| Crystal | System | Method | Remark | Result |
|---|---|---|---|---|
| gaseous WCpH2⁻ | triplet, anion of: (cyclopentadienyl)dihydridotungsten | ωB97X-D3(BJ) | - | H-W-H angle 98 degrees |
| gaseous Nb(OH)4 | name: tetrahydroxoniobium | ωB97M-V//ωB97X-D3(BJ) | - | Nb 4d share of the extra electron's orbital in the relaxed anion 67 %; Nb 5s share of the extra electron's orbital in the relaxed anion 29 %; root-mean-square radius of the extra electron's orbital in the relaxed anion 1.7 Å |
| amorphous SiO₂ with 4.1 OH/nm² | reaction O-H* + Ru(dmbd)(CO)3 → O-Ru(CO)3(dmbd·H)* (Ru(dmbd)(CO)3 = tricarbonyl(2,3-dimethylbutadiene)ruthenium) at a full inhibitor layer of (dimethylamino)trimethylsilane (bound by SiMe3(NMe2) + H* → SiC3H9* + C2H7N; 2.8 per nm²), 1.45 nm² cell | HSE06-D3(BJ)//r2SCAN+rVV10 | not checked against measurements; a higher saddle may lie on the way; one patch of a glass that a learned potential made; the slab has a lower form | transition-state energy (relative to the separated reactants) 3.17 eV; activation barrier (from the adsorbed state) 3.78 eV |
| peroxide defect formed by hole self-trapping (charge state +2) in a-InGaZnO₄ (cooling rate 270 K/ps) | on atoms within a few Å of an O site at the top of the valence band, originally bonded to Zn at 1.95 Å, In at 2.10 Å, Ga at 2.12 Å, Ga at 2.13 Å | DD-PBE0 | a learned potential made the glass; not checked against measurements, and a related check on crystals missed; a single hole may be bound too weakly; one site in one model; includes a lasting rearrangement of the glass | effective correlation energy U -0.27 eV |
| 180° domain wall on the (100) plane of Pca2_1 ZrO₂ | with the tetragonal pattern kept and the polar layers in register, at -3% biaxial strain across the polar axis | PBEsol | not checked against measurements | wall energy 235.1 mJ/m²; barrier for the whole wall to move one step (with oxygen staying in its cation tetrahedron) 49.7 mJ/m²; change in polarization across the wall (with oxygen staying in its cation tetrahedron) 128.9 μC/cm² |
| bare TiN(100) | bis(ethylbenzene)molybdenum adsorbed on a full inhibitor layer of trimethoxy(propyl)silane (bound by Si(nPr)(OMe)3 → SiC5H13O2* + CH3O*; 1.7 per nm²), 1.78 nm² cell | rev-vdW-DF2//r2SCAN+rVV10 | not checked against measurements | molecular adsorption energy (negative if bound) -0.48 eV |
| gaseous RuF5 | name: ruthenium pentafluoride | PBE0-D3(BJ)//ωB97X-D3(BJ) | not checked against measurements; a ground state's spin is unsure | adiabatic electron affinity 4.55 eV; anion vertical detachment energy 5.26 eV |
| perovskite SrTiO₃:Ba (3 Ba_Sr per 8 f.u.) | one quasi-random cell, stress-free, space group Cm, pseudocubic axes a ≤ b ≤ c | r2SCAN+rVV10 | this method missed its lab check; the cell is polar, so this may be a frozen ferroelectric's response; omits the quantum motion that keeps real SrTiO3 non-polar | soft-mode frequency along a 98 cm-1; soft-mode frequency along b 125 cm-1; soft-mode frequency along c 125 cm-1; soft-mode share of the ionic permittivity along a 0.16; soft-mode share of the ionic permittivity along b 0.21; soft-mode share of the ionic permittivity along c 0.21 |
| amorphous TiO₂ with 4.1 OH/nm² | reaction O-H* + MoOCl4 → O-MoOCl3* + HCl, 1.46 nm² cell, gas at 10 Pa | transition-state theory on r2SCAN+rVV10 | this method missed its lab check on sticking probabilities; a lower path may exist; one patch of a glass that a learned potential made; with estimated vibrations | Arrhenius activation energy of the reaction from the adsorbed state (250 °C) 0.42 eV; log10 of the prefactor of the reaction from the adsorbed state in s⁻¹ (250 °C) 12.6; log10 of the rate constant of the reaction from the adsorbed state in s⁻¹ (250 °C) 8.5; log10 of the reverse rate constant in s⁻¹ (250 °C) 6.8; log10 of the reaction probability per collision (250 °C) 0.0 |
| HI adsorbed on the Rh (111) facet | - | r2SCAN+rVV10//rev-vdW-DF2 | the same calculation in rev-vdW-DF2 missed its lab check on binding energies; some starts fell apart, so it may be short-lived; the slab's lower magnetic state isn't used | harmonic free energy of adsorption at 10 Pa (200 °C) 0.14 eV; harmonic free energy of adsorption at 10 Pa (300 °C) 0.35 eV; harmonic free energy of adsorption at 10 Pa (400 °C) 0.55 eV |
| zinc-blende SiC (3C, F-43m) containing 7.6×10²⁰ Ge atoms/cm³ in place of 1.56% of the C atoms | periodic array of neutral dopants, at the undoped r2SCAN lattice, no spin-orbit coupling | LAK on r2SCAN geometries | not checked against measurements | dopant scattering potential for electrons (rms matrix element times cell volume, between states 1.44 Å⁻¹ apart and 0.00 eV from the band edge) 71 eV Å³ |
| β-Si3N4(0001) with 6.0 NH2 and 6.0 NH per nm² | Al atom (bonded to 3 C, and to N of the surface) of intact adsorbed AlEt3, coverage 0.67 per nm² | HSE06 ΔSCF on r2SCAN+rVV10 geometries | its lab check passed, but had no case like this; its calibration, in a metal, may not carry over | core-level Al 2p3/2 binding energy (from the vacuum level of the adsorbate-free surface, calibrated to one measured line) 75.69 eV |
| aqueous conversion of [Cu(N2H4)(H2O)5]²⁺ (octahedral, doublet, ligand bound by 1 amine N) to [Cu(N2H4)(H2O)4]²⁺ (square pyramidal, doublet, ligand bound by 1 amine N) | balanced by liquid water; ligand, in any protonation state: hydrazine | ωB97M-V/SMD//B3LYP-D4 with 12 explicit outer waters and a learned potential's vibrations | not checked against measurements; unsure by about 10 kJ/mol | standard Gibbs energy change at 25 °C 13.0 kJ/mol |
| the reaction CH3F* → CH3* + F* on Mo(111) | - | optB88-vdW//rev-vdW-DF2 | the same calculation in rev-vdW-DF2 missed its lab check | activation barrier from the adsorbed reactant 0.66 eV; energy of the transition state relative to the gas-phase reactant 0.21 eV |
| the gas-phase addition MoOCl3 + NH3 → Mo(NH2)(OH)Cl3 | - | ωB97X-D3(BJ) | - | Hirshfeld charge on the Mo in the product 0.76 e |
| wurtzite Ga0.75Sc0.25N with In on 2.08% of the cation sites | stress-free, one quasi-random Ga35Sc12InN48 cell | r2SCAN+rVV10 | - | mean Born effective charge of N (perpendicular to c) -2.78 e; mean Born effective charge of N (along c) -2.92 e |
| pristine monoclinic HfO₂(-111) | etch step *Hf + *OH + HCl(g) → *Hf-Cl + H2O(g) (HCl turning OH into H2O; once the site has reacted with 1 HCl), 1.31 nm² cell | rev-vdW-DF2//r2SCAN+rVV10 | not checked against measurements | adsorption energy before reaction (negative if bound) -0.45 eV; reaction energy (from the separated reactants to the adsorbed products, before desorption) -0.72 eV |
| gas-phase dissociative electron attachment e⁻ + GeMe2(NMe2) → GeMe2 + NMe2⁻ | - | PBE0-D3(BJ)//ωB97X-D3(BJ) | not checked against measurements; a structure keeps a stray imaginary mode | thermochemical threshold energy at 0 K 1.63 eV |
| the gas-phase ligand exchange B(CH3)3 + Si2H6 → BH(CH3)2 + CH3SiH2SiH3 | - | transition-state theory with Eckart tunneling on PW6B95-D3(BJ)//ωB97X-D3(BJ) | not checked against measurements | log10 of the rate constant in cm³ molecule⁻¹ s⁻¹ (100 °C, high-pressure limit) -30.0; log10 of the rate constant in cm³ molecule⁻¹ s⁻¹ (200 °C, high-pressure limit) -26.7; log10 of the rate constant in cm³ molecule⁻¹ s⁻¹ (300 °C, high-pressure limit) -24.6; log10 of the rate constant in cm³ molecule⁻¹ s⁻¹ (400 °C, high-pressure limit) -23.1 |
| amorphous InGaO_x (In/Ga = 1/2) | Ga atom (bonded to 4 O at 1.83 to 1.91 Å), defect-free, quenched sample 2 | HSE06 on r2SCAN geometries | such values missed their lab check; a learned potential made the glass | quadrupole coupling C_Q of ⁷¹Ga -16.3 MHz |
| 2H-WSe₂ | hydrogen–hydrogen complex (Hᵢ–Hᵢ), 2H polytype, at the measured lattice, charge 0, Ci but nearly C2h symmetry, local vibrational mode: the 2nd highest of 5, mainly a rattling of the whole H2 molecule | HSE06 | - | harmonic wavenumber 710 cm-1 |
| Al₀.₇₅Sc₀.₂₅N (wurtzite), Ca content 8.33% and Hf content 8.33% of cation sites | stress-free, one quasi-random Al28Sc12Hf4Ca4N48 cell | r2SCAN+rVV10 | - | static permittivity perpendicular to c (at fixed strain) 9.85; static permittivity along c (at fixed strain) 14.21 |
| amorphous In-Ga-Zn oxide (In:Ga:Zn = 3:2:1) | O atom (bonded to 1 In, 1 Ga and 1 Zn; 3.83 Å from the defect) at an O vacancy (charge 0; the missing O was bonded to 2 In and 1 Zn; nearest metals In at 1.6 Å, In at 2.3 Å, Ga at 2.8 Å, Zn at 2.9 Å and Ga at 3.4 Å) | r²SCAN | such values missed their lab check; a learned potential made the glass | quadrupole coupling C_Q of ¹⁷O -5.07 MHz; field-gradient asymmetry η 0.72 |
| gas-phase dissociation SiPhCl2 → SiPhCl + Cl | - | ωB97M-V//ωB97X-D3(BJ) | not checked against measurements | bond dissociation energy at 0 K 3.14 eV |